Computed values

Compound & Space group & Theory & Remark & Mixing energy relative to PdAl and PdMg in the Pm$\bar{3}$m structure [meV per atom] \\
\hline
Pd$_4$MgAl$_3$ & Im$\bar{3}$m & optB88-vdW & doubtful: it includes the strain energy of another functional's geometry & -25.40 \\